First-principles data

Compound & Space group & Method & Atomic volume [A^3/atom] \\
\hline
Br5 Fr2 Sc1 & P4/mmm, no. 123 & r²SCAN+rVV10 & 40.2 \\
RuGe & Pm-3m & r2SCAN & 13.6 \\
Co(SO4)2 & P1 & r²SCAN+U & 13.5 \\
Ag1 Ba5 Pt1 & P21/m, no. 11 & r2SCAN & 48.6 \\
Bi1 Mo1 O6 Pa1 & P-31c, no. 163 & r2SCAN & 14.6 \\
TiCuSn4 & P4/mcc & r2SCAN & 21.2 \\
H1 Pu3 Sn1 & Pm-3m, no. 221 & r2SCAN & 22.7 \\
FrBrF2 & R-3m & r2SCAN & 32.9 \\
Al1 Ni1 Sc1 Zn1 & F-43m, no. 216 & r2SCAN & 14.6 \\
C3 P1 Sc6 & P21/m, no. 11 & r2SCAN & 15.6 \\
Nb1 Rb3 S4 & Pnma, no. 62 & r²SCAN+rVV10 & 31.5 \\
Au1 Bi2 Ca3 Sn3 & P-62m, no. 189 & r²SCAN+rVV10 & 28.2 \\
Bi1 Na1 Ni1 O4 & Imma, no. 74 & r²SCAN+U & 13.2 \\
Cl5 K2 Te1 & Cmcm, no. 63 & r²SCAN+rVV10 & 35.9 \\
Ag2 Ca3 Sr2 & C2/m, no. 12 & r2SCAN & 36.4 \\
Mg4PtZn2 & R-3m & r2SCAN & 18.2 \\
Cl6 Cr1 Cs1 Fe1 & C2, no. 5 & r²SCAN+U+rVV10 & 29.4 \\
Cs1 Rh1 S3 U1 & Cmcm, no. 63 & r²SCAN+rVV10 & 24.8 \\
Ag1 Si2 Y1 & Cmcm, no. 63 & r2SCAN & 18.7 \\
Ta2CoP & Amm2 & r2SCAN & 14.2 \\
Ag5 Au4 & I4/mmm, no. 139 & r2SCAN & 17.4 \\
As1 Ca1 K1 O4 & Cmcm, no. 63 & r2SCAN & 15.0 \\
Cr1 Nb2 Pd9 & P4/mmm, no. 123 & r2SCAN & 15.2 \\
breathing pyrochlore LiInCr4O8 & - & r²SCAN+U & 10.7 \\